According to LDA, intermetallic Ti4NbGa3 [I4/mmm] has a density of electronic states g(E) within roughly 0.2 eV on either side of the Fermi level of 0.461 states/eV per atom.

At the PBEsol+SOC level, intermetallic TaCr2Co5 [Cmmm] shows a density of electronic states g(E) within roughly 0.2 eV on either side of the Fermi level of 1.199 states/eV per atom.

At the HSE06 level, silver copper iodide (AgCu2I4) [P-42m] (+2% biaxial strain in the (110) plane) shows a density of electronic states g(E) within roughly 0.2 eV on either side of the Fermi level of 0.586 states/eV per atom.

At the MS1 level, MnRhAgSn [F-43m] shows a density of electronic states g(E) within roughly 0.2 eV on either side of the Fermi level of 0.451 states/eV per atom, an average Fermi velocity of 6.874 10⁵ m/s, a spin polarisation in the vicinity of the Fermi level of -8.54 % and a maximum atom-resolved spin moment of 4.062 μB.

According to AM05, intermetallic Hf3Ni4 [I4/mmm] (on the lattice of Ti3Ni4) has a density of electronic states g(E) within roughly 0.2 eV on either side of the Fermi level of 0.684 states/eV per atom.

At the OFR2 level, TiCoGe [P-62m] (+0.8% uniaxial strain along [0001]) shows a density of electronic states g(E) within roughly 0.2 eV on either side of the Fermi level of 0.698 states/eV per atom, a spin polarisation in the vicinity of the Fermi level of 14.12 % and a maximum atom-resolved spin moment of 0.233 μB.

According to r2SCAN, yttrium scandium bismuth selenide (Y2Sc2BiSe3) [Cmmm] has a density of electronic states g(E) within roughly 0.2 eV on either side of the Fermi level of 0.478 states/eV per atom.

At the PBEsol level, HgGeZn2Te4 [C2/m] (on the lattice of HgSnZn2Te4) shows a density of electronic states g(E) within roughly 0.2 eV on either side of the Fermi level of 0.352 states/eV per atom.

At the PBEsol level, intermetallic HfMnPt2 [P4/mmm] shows a density of electronic states g(E) within roughly 0.2 eV on either side of the Fermi level of 0.533 states/eV per atom, an average Fermi velocity of 3.976 10⁵ m/s, a spin polarisation in the vicinity of the Fermi level of -84.29 %, a shear modulus (VRH average) of 106.5 GPa, an isotropic Young's modulus in the Voigt–Reuss–Hill (VRH) scheme of 275.1 GPa and an elastic constant C11 of 313.2 GPa.

At the HSE06 level, intermetallic Ni3Ga [I4/mmm] (+1.5% uniaxial strain along [110], other dimensions held) shows a density of electronic states g(E) within roughly 0.2 eV on either side of the Fermi level of 0.470 states/eV per atom, an average Fermi velocity of 4.588 10⁵ m/s, a ΔE vs. the undeformed cell of 2.061 meV atom⁻¹ and a σ (uniaxial, tension positive) of 3.859 GPa.

According to LDA, intermetallic TiNbPd4 [C2/m] (on the lattice of TiVPd4) has a density of electronic states g(E) within roughly 0.2 eV on either side of the Fermi level of 0.713 states/eV per atom.

According to LDA, BaSr2CdSb2O [I4mm] has a density of electronic states g(E) within roughly 0.2 eV on either side of the Fermi level of 0.247 states/eV per atom.

According to vdW-DF-cx, Cd5S2SeTe2 [I4mm] (at 2 GPa) has a density of electronic states g(E) within roughly 0.2 eV on either side of the Fermi level of 0.198 states/eV per atom.

At the vdW-DF-cx level, intermetallic RuMo3 [P21/m] shows a density of electronic states g(E) within roughly 0.2 eV on either side of the Fermi level of 0.949 states/eV per atom.

At the PBEsol level, calcium cobalt germanide (CaCoGe) [P4/nmm] shows a density of electronic states g(E) within roughly 0.2 eV on either side of the Fermi level of 0.775 states/eV per atom, a shear modulus (VRH average) of 38.46 GPa, an isotropic Young's modulus in the Voigt–Reuss–Hill (VRH) scheme of 95.60 GPa, an elastic constant C11 of 144.8 GPa, an elastic constant C12 of 38.99 GPa and an elastic constant C13 of 49.21 GPa.

According to PBEsol, Sc5SbTe4 [Immm] has a density of electronic states g(E) within roughly 0.2 eV on either side of the Fermi level of 0.641 states/eV per atom.